First-principles data

* Hf2N6ScZr3 [C2/m, monoclinic], (010) facet, d_slab = 14.4 Å: HISS (remark: doubtful: it includes the strain energy of another functional's geometry) surface energy 3.22 J/m²
* fergusonite terbium tantalate: HSE06 magnetic moment 1.00 μB per atom
* Bi2Sb2SeTe5 [Imm2]: PBEsol (remark: doubtful: the cell and its end members may not have kept one structure) energy of mixing from Sb4SeTe5 and Bi4SeTe5 in the Imm2 structure 0.772 meV/atom
* Ag4Au, (10-11) surface slab, slab thickness ca. 10 Å, Miller indices {733} in the underlying cubic lattice, In substitution at the outermost Ag positions: WC work function 4.29 eV
* gamma-trititanium pentoxide [C2/c, monoclinic], titanium-site silicon (Si_Ti) (site 1 of 2), 1 of 12 replaced: PBEsol density of states within about 0.4 eV of the Fermi level 0.627 states/eV per atom
* Al3Fe4Ta [P4/mmm, tetragonal], neutral aluminum monovacancy (V_Al) (next to 5 Al, 8 Fe and 1 Ta), 32-atom supercell, referenced to the pure elements: BEEF-vdW (remark: doubtful: it includes the strain energy of another functional's geometry) formation energy 3.38 eV
* CdKSnTe4Tl [I222, orthorhombic], (010) facet, d_slab = 8.4 Å: r2SCAN surface energy 0.18 J/m²
* AuNi3Sn3 [Cm], (010) surface, 10.0 Å film: EV93 density of states within about 0.2 eV of the Fermi level 0.636 states/eV per atom
* CdGeYb [P31m, trigonal], neutral ytterbium-on-cadmium antisite (Yb_Cd), 27 atoms/cell: r2SCAN (remark: doubtful) density of states within about 0.4 eV of the Fermi level 0.091 states/eV per atom
* Y2RhAl4Ge2 [I4/mmm], (101) surface, 8.1 Å film: LDA (remark: doubtful: it includes the strain energy of another functional's geometry) surface energy 1.57 J/m²
* Cu3Au-type Pt3Ti, titanium-site palladium (Pd_Ti), 1 of 8 replaced: PBEsol (remark: doubtful) density of states within about 0.4 eV of the Fermi level 0.578 states/eV per atom
* Pt2SiSr [P3_212, trigonal], strontium-site calcium (Ca_Sr), 1 of 9 replaced: HSE06 density of states within about 0.4 eV of the Fermi level 0.301 states/eV per atom
* S4Se2Sn2Ta [C2/m, monoclinic], neutral tantalum-on-tin antisite (Ta_Sn), 27-atom supercell, referenced to the pure elements: rVV10 formation energy -1.71 eV
* AlLa6Sb2 [P-62m, hexagonal], (10-10) facet, d_slab = 22.0 Å: r2SCAN calculated band gap 0.00 eV
* Ru2TaTi [Cmmm, orthorhombic], ruthenium-site iron (Fe_Ru) (site 1 of 2), 1 of 12 replaced: r2SCAN substitution energy 0.51 eV
* AsCdNa [Pnma, orthorhombic], (010) facet, d_slab = 8.9 Å: r2SCAN+rVV10 ionization energy 4.05 eV
* Hf2MgZr [P4mm, tetragonal], (110) facet, d_slab = 8.8 Å: r2SCAN work function 3.75 eV
* CoGe2PdSi2 [R3m, rhombohedral]: SG4 calculated band gap 0.00 eV
* CaHfMg14 [P-6m2, hexagonal], magnesium-site lithium (Li_Mg) (next to 2 Ca and 10 Mg), 1 of 28 replaced: r2SCAN density of states within about 0.4 eV of the Fermi level 0.514 states/eV per atom
* CaCoNiGe2 [I-4m2]: PBEsol density of states within about 0.4 eV of the Fermi level 0.650 states/eV per atom, spin polarisation near the Fermi level 2.39 %, largest spin moment on one atom 0.506 μB
* AgCu6 [Immm], (110) surface, 8.4 Å film: r2SCAN+SOC (remark: doubtful: it includes the strain energy of another functional's geometry) surface energy 1.39 J/m²
* InNaSeTe [Cc, monoclinic], neutral tellurium monovacancy (V_Te), 32 atoms/cell: HSE06 calculated widest gap near the Fermi level 2.231 eV, calculated gap between filled and empty levels 2.231 eV
* BeHgZnS3 [Imm2], (100) surface, 3.7 Å film: r2SCAN electron affinity 3.41 eV
* BaInMgSr [F-43m, cubic]: MACE-MPA-0 (machine-learned potential) shear modulus (Hill average) 17.41 GPa, Young's modulus (Hill average) 42.25 GPa, elastic constant C11 38.77 GPa, elastic constant C12 17.48 GPa, elastic constant C44 24.21 GPa, Poisson's ratio (Hill average) 0.213
* Cd2MgS2Se [Cm, monoclinic]: HSE06 calculated widest gap near the Fermi level 2.435 eV, calculated gap between filled and empty levels 2.435 eV
* PtIn2, (101) film, about 11 Å thick, with Al for the outermost In: rev-vdW-DF2 (remark: doubtful) density of states within about 0.2 eV of the Fermi level 0.492 states/eV per atom
* Pd2Sn3 [P6_3/mmc, hexagonal], (0001) facet, d_slab = 6.5 Å: WC (remark: doubtful: it includes the strain energy of another functional's geometry) surface energy 0.88 J/m²
* Rh3W [P6_3/mmc, hexagonal], (10-11) facet, d_slab = 6.4 Å: PBEsol surface energy 3.26 J/m²
* Al2Sc3Zn [P4/mmm, tetragonal], (110) facet, d_slab = 4.6 Å: PBEsol density of states within about 0.2 eV of the Fermi level 0.953 states/eV per atom
* Eu5Pd2 [C2/c, monoclinic], (001) facet, d_slab = 7.6 Å: PBEsol mean distance to the nearest neighbour 2.897 Å, distance between the film's outermost nuclei 6.371 Å, shortest distance between two atoms 2.776 Å
* Ag6SnSb [P4/mmm], Mg substituting for Sn, 1 in 4: LDA (remark: doubtful) density of states within about 0.4 eV of the Fermi level 0.302 states/eV per atom
* AcO6ScTe [P312, trigonal], (11-20) facet, d_slab = 5.4 Å: HISS calculated smallest direct gap 4.866 eV